{"formula": "RuIr4", "sg": "I4/m", "case": "(100) surface, 15.1 Å film", "xc": "LDA", "electronic density of states near the Fermi level (within about 0.2 eV) [states/eV per atom]": 1.125}
{"formula": "rhombohedral Hf2Nb2WC5", "sg": "R3m", "case": "Ge atom occupying a C lattice site (GeC) (next to 6 Hf), sublattice concentration 1/20", "xc": "PBEsol", "electronic density of states near the Fermi level (within about 0.4 eV) [states/eV per atom]": 0.293}
{"formula": "monoclinic Ir2Ga", "sg": "P2/m", "case": "neutral H interstitial (H_i), gallium-rich, 24 atoms/cell", "xc": "PBEsol", "defect formation enthalpy ΔHf [eV]": 0.45}
{"formula": "monoclinic Sc2GeO5", "sg": "C2/c", "case": "neutral O vacancy defect (VO) (site 7 of 8), 48-atom host supercell", "xc": "HSE06", "calculated largest eigenvalue gap in the neighborhood of the Fermi level [eV]": 3.801, "calculated energy gap between occupied and unoccupied states [eV]": 2.295}
{"formula": "rhombohedral ScGeBiTe4", "sg": "R3m", "case": "atomically thin sheet, thickness 1 layer", "xc": "HSE06", "remark": "doubtful", "E_vac − E_VBM [eV]": 6.17}
{"formula": "tetragonal Ba2S", "sg": "P4/nmm", "case": "neutral S interstitial (S_i), 24-atom host supercell", "xc": "r²SCAN+SOC", "electronic density of states near the Fermi level (within about 0.4 eV) [states/eV per atom]": 0.724}
{"formula": "TiPt4", "case": "(001)-oriented slab, ~14 Å thick, indexed on the ordered crystal's axes, outermost Pt replaced by Ir", "xc": "HISS+SOC", "calculated electronic band gap [eV]": 0.00}
{"formula": "Sc2Al3Ge2", "sg": "C2/m", "xc": "PBEsol", "compression modulus [GPa]": 92}
{"formula": "tetragonal Mn2Fe4Pt3Ni3", "sg": "P4mm", "xc": "LDA", "remark": "doubtful: it includes the strain energy of another functional's geometry", "E_f [eV per atom]": -0.01}
{"formula": "hexagonal ZrPdAg (10-10)", "sg": "P63/mmc", "case": "12.3-Å-thick slab", "xc": "r²SCAN+SOC", "electronic density of states near the Fermi level (within about 0.2 eV) [states/eV per atom]": 0.732}
{"formula": "YSc2Al6", "sg": "P6/mmm", "case": "(10-10) surface, 6.7 Å film", "xc": "PET-OMat-S (machine-learned potential)", "γ_surf [J/m²]": 1.17}
{"formula": "hexagonal Sr7H12Br2", "sg": "P-6", "case": "Se atom occupying a Br lattice site (SeBr) (23-fold site), sublattice concentration 1/4", "xc": "HSE06", "calculated energy gap between occupied and unoccupied states [eV]": 0.000}